Relaxed structures from a DFT study of AlH(CH3)2 adsorbed on Al-terminated Al3Ti(110) precovered with 10.0 Cl per nm²

They can include metastable forms and reference structures, such as a clean host or a free molecule. Learned potentials proposed many of the starting structures, and made any amorphous part.

A slab (Al67C2Cl14H7Ti18), relaxed in rev-vdW-DF2 with the first 48 atoms held:
108
Lattice="10.842 0 0 -2.7105 12.9145 0 0 0 27.5" pbc="T T F"
Al 1.355 2.152 6
Al 4.066 2.152 6
Al 6.776 2.152 6
Al 9.487 2.152 6
Al -1.355 6.457 6
Al 1.355 6.457 6
Al 4.066 6.457 6
Al 6.776 6.457 6
Al -1.355 10.762 6
Al 1.355 10.762 6
Al 4.066 10.762 6
Al 6.776 10.762 6
Al 0 0 7.355
Ti 2.711 0 7.355
Al 5.421 0 7.355
Ti 8.132 0 7.355
Ti 0 4.305 7.355
Al 2.71 4.305 7.355
Ti 5.421 4.305 7.355
Al 8.132 4.305 7.355
Al 0 8.61 7.355
Ti 2.711 8.61 7.355
Al 5.421 8.61 7.355
Ti 8.131 8.61 7.355
Al 1.355 2.152 8.71
Al 4.066 2.152 8.71
Al 6.776 2.152 8.71
Al 9.487 2.152 8.71
Al -1.355 6.457 8.71
Al 1.355 6.457 8.71
Al 4.066 6.457 8.71
Al 6.776 6.457 8.71
Al -1.355 10.762 8.71
Al 1.355 10.762 8.71
Al 4.066 10.762 8.71
Al 6.776 10.762 8.71
Ti 0 0 10.066
Al 2.711 0 10.066
Ti 5.421 0 10.066
Al 8.132 0 10.066
Al 0 4.305 10.066
Ti 2.71 4.305 10.066
Al 5.421 4.305 10.066
Ti 8.132 4.305 10.066
Ti 0 8.61 10.066
Al 2.711 8.61 10.066
Ti 5.421 8.61 10.066
Al 8.131 8.61 10.066
Al 4.089 2.141 11.437
Al 6.768 2.168 11.442
Al 1.345 6.479 11.356
Al 4.077 6.453 11.365
Al 9.44 6.49 11.411
Al -1.335 10.743 11.363
Al 6.776 10.771 11.357
Al 1.399 2.172 11.51
Al 9.461 2.171 11.472
Al 6.747 6.467 11.496
Al 1.345 10.727 11.516
Al 4.077 10.764 11.503
Ti -0.004 4.363 12.705
Ti 2.708 8.589 12.741
Ti 8.106 8.627 12.719
Al 0.048 0.029 12.812
Al 2.708 4.533 12.823
Al 5.398 8.636 12.775
Ti 0.001 12.854 12.809
Ti 5.458 12.902 12.771
Ti 5.412 4.331 12.874
Al 8.082 4.463 12.852
Al -0.023 8.494 12.856
Al 2.719 12.884 12.92
Al 3.425 2.25 14.001
Al 4.102 6.607 14.048
Al -1.381 10.702 13.987
Al 6.739 10.716 13.998
Al 7.14 2.101 14.078
Al -1.269 6.312 14.17
Al 1.39 6.556 14.169
Cl -0.152 3.117 14.656
Al 1.077 11.473 14.826
Al 9.458 1.023 14.857
Cl 7.813 7.655 15.038
Cl 2.78 9.897 15.002
Al 4.505 11.876 15.024
Al 6.413 5.685 15.154
Al 1.901 0.539 15.33
Cl 5.313 2.833 15.27
H 9.618 5.732 15.773
Cl -0.459 9.769 15.874
Cl 6.042 10.252 16.106
Cl 2.421 2.645 16.181
Cl 4.67 6.935 16.235
Cl 8.214 2.277 16.256
Cl 1.401 6.51 16.478
Cl -0.004 0.21 16.564
Cl 0.648 12.516 16.87
Cl 3.794 12.487 16.951
Cl 7.184 5.117 17.111
Al -0.749 5.867 17.414
H -0.036 3.371 17.582
H 8.819 8.125 17.744
C -0.341 4.162 18.28
C -1.374 7.473 18.345
H -0.527 8.082 18.699
H 9.633 3.798 18.851
H 0.488 4.312 18.991
H 8.886 7.16 19.227

A slab (Al67C2Cl14H7Ti18), relaxed in rev-vdW-DF2 with the first 48 atoms held:
108
Lattice="10.842 0 0 -2.7105 12.9145 0 0 0 27.5" pbc="T T F"
Al 1.355 2.152 6
Al 4.066 2.152 6
Al 6.776 2.152 6
Al 9.487 2.152 6
Al -1.355 6.457 6
Al 1.355 6.457 6
Al 4.066 6.457 6
Al 6.776 6.457 6
Al -1.355 10.762 6
Al 1.355 10.762 6
Al 4.066 10.762 6
Al 6.776 10.762 6
Al 0 0 7.355
Ti 2.711 0 7.355
Al 5.421 0 7.355
Ti 8.132 0 7.355
Ti 0 4.305 7.355
Al 2.71 4.305 7.355
Ti 5.421 4.305 7.355
Al 8.132 4.305 7.355
Al 0 8.61 7.355
Ti 2.711 8.61 7.355
Al 5.421 8.61 7.355
Ti 8.131 8.61 7.355
Al 1.355 2.152 8.71
Al 4.066 2.152 8.71
Al 6.776 2.152 8.71
Al 9.487 2.152 8.71
Al -1.355 6.457 8.71
Al 1.355 6.457 8.71
Al 4.066 6.457 8.71
Al 6.776 6.457 8.71
Al -1.355 10.762 8.71
Al 1.355 10.762 8.71
Al 4.066 10.762 8.71
Al 6.776 10.762 8.71
Ti 0 0 10.066
Al 2.711 0 10.066
Ti 5.421 0 10.066
Al 8.132 0 10.066
Al 0 4.305 10.066
Ti 2.71 4.305 10.066
Al 5.421 4.305 10.066
Ti 8.132 4.305 10.066
Ti 0 8.61 10.066
Al 2.711 8.61 10.066
Ti 5.421 8.61 10.066
Al 8.131 8.61 10.066
Al 1.34 6.47 11.348
Al 4.081 2.145 11.45
Al 6.761 2.17 11.425
Al 4.091 6.446 11.353
Al 9.443 6.491 11.414
Al -1.333 10.76 11.391
Al 6.783 10.766 11.36
Al 1.394 2.18 11.529
Al 9.459 2.163 11.459
Al 6.758 6.476 11.502
Al 1.339 10.729 11.521
Al 4.076 10.757 11.484
Ti -0.011 4.353 12.72
Ti 2.73 8.549 12.704
Ti 8.137 8.65 12.744
Ti 5.434 12.883 12.731
Al 0.04 0.057 12.835
Al 2.7 4.538 12.807
Al 5.428 8.645 12.78
Ti 5.417 4.327 12.86
Al 8.076 4.466 12.867
Al 0 8.496 12.855
Ti 0 12.879 12.868
Al 2.692 12.896 12.868
Al 3.374 2.273 14.015
Al 4.131 6.585 14.034
Al -1.25 10.709 14.042
Al 6.823 10.743 14.013
Al 7.026 2.062 14.056
Al -1.265 6.36 14.142
Al 1.405 6.535 14.163
Cl -0.476 3.144 14.685
Cl 2.804 9.794 14.82
Al 4.391 11.636 14.79
Al 9.296 0.956 14.864
Al 6.47 5.68 15.108
Cl 7.809 7.69 15.069
Al 1.155 11.779 15.147
Al 1.742 0.628 15.331
Cl 5.228 2.914 15.271
H -1.175 5.818 15.747
Cl 2.244 2.809 16.048
Cl -0.247 9.881 15.956
Cl 5.901 10.36 16.133
Cl 4.715 6.875 16.231
Cl 7.945 1.943 16.375
Cl 1.432 6.547 16.469
Cl 3.119 12.32 16.526
Cl 10.676 0.246 16.552
Cl 7.295 5.031 17.019
Cl 0.195 12.765 17.144
Al -0.728 5.892 17.395
H -0.325 3.324 17.554
H 8.926 8.195 17.715
C -0.351 4.173 18.25
C -1.353 7.489 18.341
H 0.622 4.21 18.767
H -0.51 8.042 18.785
H 9.717 3.962 19.005
H 8.824 7.175 19.162

A slab (Al67C2Cl14H7Ti18), relaxed in rev-vdW-DF2 with the first 48 atoms held:
108
Lattice="10.842 0 0 -2.7105 12.9145 0 0 0 27.5" pbc="T T F"
Al 1.355 2.152 6
Al 4.066 2.152 6
Al 6.776 2.152 6
Al 9.487 2.152 6
Al -1.355 6.457 6
Al 1.355 6.457 6
Al 4.066 6.457 6
Al 6.776 6.457 6
Al -1.355 10.762 6
Al 1.355 10.762 6
Al 4.066 10.762 6
Al 6.776 10.762 6
Al 0 0 7.355
Ti 2.711 0 7.355
Al 5.421 0 7.355
Ti 8.132 0 7.355
Ti 0 4.305 7.355
Al 2.71 4.305 7.355
Ti 5.421 4.305 7.355
Al 8.132 4.305 7.355
Al 0 8.61 7.355
Ti 2.711 8.61 7.355
Al 5.421 8.61 7.355
Ti 8.131 8.61 7.355
Al 1.355 2.152 8.71
Al 4.066 2.152 8.71
Al 6.776 2.152 8.71
Al 9.487 2.152 8.71
Al -1.355 6.457 8.71
Al 1.355 6.457 8.71
Al 4.066 6.457 8.71
Al 6.776 6.457 8.71
Al -1.355 10.762 8.71
Al 1.355 10.762 8.71
Al 4.066 10.762 8.71
Al 6.776 10.762 8.71
Ti 0 0 10.066
Al 2.711 0 10.066
Ti 5.421 0 10.066
Al 8.132 0 10.066
Al 0 4.305 10.066
Ti 2.71 4.305 10.066
Al 5.421 4.305 10.066
Ti 8.132 4.305 10.066
Ti 0 8.61 10.066
Al 2.711 8.61 10.066
Ti 5.421 8.61 10.066
Al 8.131 8.61 10.066
Al 4.083 2.165 11.365
Al 6.761 2.173 11.409
Al 4.064 6.436 11.422
Al 9.478 6.492 11.393
Al -1.375 10.738 11.42
Al 6.795 10.747 11.405
Al 1.363 2.161 11.497
Al 9.465 2.17 11.5
Al 1.353 6.45 11.459
Al 6.765 6.453 11.463
Al 1.333 10.762 11.482
Al 4.082 10.764 11.489
Al 2.7 4.378 12.741
Ti 2.7 8.59 12.747
Ti 2.692 0.01 12.781
Ti 8.126 0.01 12.764
Al 5.408 0.092 12.769
Ti 5.397 4.301 12.787
Ti -0.024 4.35 12.783
Al 8.118 4.382 12.827
Al -0.022 8.55 12.815
Al 5.407 8.576 12.777
Ti 8.108 8.595 12.807
Al 8.129 12.849 12.798
Al 3.662 2.204 13.924
Al 6.404 10.733 14.034
Al 7.096 2.194 14.057
Al 9.495 6.397 14.136
Al -1.007 10.76 14.061
Al 4.006 6.542 14.207
Al 6.723 6.354 14.394
Al 1.337 6.813 14.48
Cl 0.016 2.947 14.81
Cl 2.709 10.048 14.767
Al 9.307 0.925 14.903
Al 1.187 12.047 14.934
Al 4.218 11.998 14.909
Al 1.543 0.951 15.007
Cl 5.285 3.161 15.237
Cl 8.122 9.655 15.237
H -1.345 7.117 15.647
Cl 2.677 5.259 15.718
Cl 5.184 7.476 15.953
Cl 7.54 5.347 16.228
Cl 8.079 2.111 16.372
Cl 5.421 10.832 16.414
Cl -0.062 10.946 16.444
Cl 10.751 0.096 16.467
Cl 2.72 12.81 16.484
Cl 1.072 7.84 16.593
Cl 2.616 1.918 16.671
H 0.046 4.416 17.11
Al -0.944 6.82 17.301
C -0.361 5.055 17.906
H -1.678 9.172 18.133
H 7.796 8.032 18.151
C 8.876 8.132 18.341
H 9.654 4.505 18.383
H 0.438 5.183 18.656
H 9.036 7.951 19.417

A slab (Al67C2Cl14H7Ti18), relaxed in rev-vdW-DF2 with the first 48 atoms held:
108
Lattice="10.842 0 0 -2.7105 12.9145 0 0 0 27.5" pbc="T T F"
Al 1.355 2.152 6
Al 4.066 2.152 6
Al 6.776 2.152 6
Al 9.487 2.152 6
Al -1.355 6.457 6
Al 1.355 6.457 6
Al 4.066 6.457 6
Al 6.776 6.457 6
Al -1.355 10.762 6
Al 1.355 10.762 6
Al 4.066 10.762 6
Al 6.776 10.762 6
Al 0 0 7.355
Ti 2.711 0 7.355
Al 5.421 0 7.355
Ti 8.132 0 7.355
Ti 0 4.305 7.355
Al 2.71 4.305 7.355
Ti 5.421 4.305 7.355
Al 8.132 4.305 7.355
Al 0 8.61 7.355
Ti 2.711 8.61 7.355
Al 5.421 8.61 7.355
Ti 8.131 8.61 7.355
Al 1.355 2.152 8.71
Al 4.066 2.152 8.71
Al 6.776 2.152 8.71
Al 9.487 2.152 8.71
Al -1.355 6.457 8.71
Al 1.355 6.457 8.71
Al 4.066 6.457 8.71
Al 6.776 6.457 8.71
Al -1.355 10.762 8.71
Al 1.355 10.762 8.71
Al 4.066 10.762 8.71
Al 6.776 10.762 8.71
Ti 0 0 10.066
Al 2.711 0 10.066
Ti 5.421 0 10.066
Al 8.132 0 10.066
Al 0 4.305 10.066
Ti 2.71 4.305 10.066
Al 5.421 4.305 10.066
Ti 8.132 4.305 10.066
Ti 0 8.61 10.066
Al 2.711 8.61 10.066
Ti 5.421 8.61 10.066
Al 8.131 8.61 10.066
Al 4.084 2.174 11.407
Al 6.761 2.172 11.412
Al 4.071 6.433 11.417
Al -1.361 6.483 11.425
Al 1.352 6.457 11.397
Al 6.776 6.457 11.443
Al -1.372 10.74 11.41
Al 6.793 10.742 11.41
Al 1.375 2.157 11.489
Al 9.475 2.153 11.486
Al 1.336 10.756 11.492
Al 4.08 10.761 11.487
Ti 8.133 0 12.778
Al 5.42 0.08 12.79
Ti 0 4.332 12.765
Ti 5.419 4.318 12.803
Al 8.133 4.338 12.78
Al 2.706 4.378 12.783
Al 0.001 8.534 12.777
Ti 2.709 8.573 12.765
Al 5.42 8.571 12.772
Ti 8.13 8.595 12.804
Al 8.137 12.833 12.793
Ti 0.002 12.912 12.783
Al 3.699 2.199 14.033
Al -0.979 10.701 14.043
Al 7.112 2.183 14.058
Al 6.437 10.726 14.051
Al 1.358 6.466 14.202
Al 4.051 6.556 14.226
Al 9.492 6.344 14.251
Al 6.771 6.449 14.265
Cl 0.012 2.98 14.819
Cl 2.718 9.931 14.807
Al 1.525 0.913 14.94
Al 9.333 0.942 14.912
Al 1.2 11.989 14.928
Al 4.226 11.976 14.915
Cl 5.395 3.276 15.258
Cl 8.144 9.617 15.253
Cl 0.003 7.284 15.946
Cl 2.739 5.46 15.963
Cl 8.094 5.57 16.001
Cl 5.411 7.363 15.969
Cl 8.115 2.124 16.396
Cl 0.006 10.785 16.412
Cl 5.441 10.796 16.401
Cl -0.02 0.117 16.485
Cl 2.71 2.05 16.462
Cl 2.723 12.774 16.492
H 2.272 8.522 17.575
H 3.884 8.494 18.325
H 5.253 5.426 18.384
C 2.855 8.113 18.417
Al 2.753 6.144 18.523
H 4.214 3.997 18.63
H 1.307 5.48 18.741
C 4.355 5.055 18.904
H 2.424 8.557 19.331
H 4.581 5.074 19.984

A slab (Al66Cl14Ti18), relaxed in rev-vdW-DF2 with the first 48 atoms held:
98
Lattice="10.842 0 0 -2.7105 12.9145 0 0 0 27.5" pbc="T T F"
Al 1.355 2.152 6
Al 4.066 2.152 6
Al 6.776 2.152 6
Al 9.487 2.152 6
Al -1.355 6.457 6
Al 1.355 6.457 6
Al 4.066 6.457 6
Al 6.776 6.457 6
Al -1.355 10.762 6
Al 1.355 10.762 6
Al 4.066 10.762 6
Al 6.776 10.762 6
Al 0 0 7.355
Ti 2.711 0 7.355
Al 5.421 0 7.355
Ti 8.132 0 7.355
Ti 0 4.305 7.355
Al 2.71 4.305 7.355
Ti 5.421 4.305 7.355
Al 8.132 4.305 7.355
Al 0 8.61 7.355
Ti 2.711 8.61 7.355
Al 5.421 8.61 7.355
Ti 8.131 8.61 7.355
Al 1.355 2.152 8.71
Al 4.066 2.152 8.71
Al 6.776 2.152 8.71
Al 9.487 2.152 8.71
Al -1.355 6.457 8.71
Al 1.355 6.457 8.71
Al 4.066 6.457 8.71
Al 6.776 6.457 8.71
Al -1.355 10.762 8.71
Al 1.355 10.762 8.71
Al 4.066 10.762 8.71
Al 6.776 10.762 8.71
Ti 0 0 10.066
Al 2.711 0 10.066
Ti 5.421 0 10.066
Al 8.132 0 10.066
Al 0 4.305 10.066
Ti 2.71 4.305 10.066
Al 5.421 4.305 10.066
Ti 8.132 4.305 10.066
Ti 0 8.61 10.066
Al 2.711 8.61 10.066
Ti 5.421 8.61 10.066
Al 8.131 8.61 10.066
Al 6.758 2.163 11.43
Al 4.093 6.442 11.355
Al 1.329 6.472 11.368
Al 9.442 6.504 11.357
Al -1.325 10.764 11.391
Al 6.791 10.759 11.366
Al 4.077 2.142 11.451
Al 1.389 2.183 11.54
Al 9.461 2.159 11.463
Al 6.766 6.471 11.513
Al 1.348 10.733 11.511
Al 4.087 10.748 11.486
Ti 2.747 8.543 12.711
Ti 8.162 8.651 12.746
Ti 5.432 12.868 12.735
Al 0.037 0.049 12.839
Ti 5.414 4.317 12.85
Ti -0.043 4.354 12.758
Al 2.681 4.558 12.812
Al 0.02 8.543 12.807
Al 5.455 8.609 12.799
Al 8.067 4.423 12.866
Ti 0.001 12.882 12.874
Al 2.69 12.882 12.877
Al 3.367 2.289 14.011
Al -1.274 6.429 13.956
Al 6.833 10.721 14.023
Al 7.002 2.034 14.072
Al 4.144 6.565 14.052
Al -1.24 10.719 14.052
Al 1.377 6.549 14.208
Cl -0.561 3.148 14.747
Cl 2.807 9.754 14.819
Al 4.383 11.594 14.791
Al 9.293 0.957 14.874
Al 6.528 5.631 15.085
Cl 8.005 7.647 15.117
Al 1.14 11.796 15.18
Al 1.738 0.657 15.336
Cl 5.217 2.934 15.282
Cl 2.207 2.843 16.021
Cl -0.246 9.932 15.99
Cl 5.902 10.331 16.136
Cl 4.753 6.738 16.258
Cl 7.887 1.816 16.405
Cl 1.083 6.511 16.362
Cl 10.681 0.229 16.549
Cl 3.095 12.244 16.541
Cl 7.589 4.977 16.831
Cl 0.204 12.838 17.154
